{"compound": "zirconium nitride", "system": "film with its surfaces parallel to the (10-10) planes, roughly 8 Å in thickness, outermost Zr sites occupied by V", "method": "r2SCAN", "remark": "doubtful", "workfunction [eV]": 3.29}
{"compound": "Ga5AlP3Sb3", "space_group": "P3m1", "system": "neutral Ga vacancy (site 4 of 5), 36-atom cell, from the pure elements", "method": "PBE", "remark": "doubtful", "formation energy [eV]": 3.18}
{"compound": "Y3Sc4N7", "space_group": "R3m", "method": "PBEsol", "GH [GPa]": 141.5, "polycrystalline Young's modulus (Hill) [GPa]": 340.3, "stiffness matrix element C11 [GPa]": 374.3, "stiffness matrix element C12 [GPa]": 99.26, "stiffness matrix element C13 [GPa]": 95.14}
{"compound": "body-centered cubic molybdenum(111) slab", "system": "9.9 Å thick film", "method": "PBEsol", "avg. NN distance rNN [Å]": 2.567, "film thickness measured between the outermost atomic centers [Å]": 8.522, "shortest interatomic distance d_min [Å]": 2.446}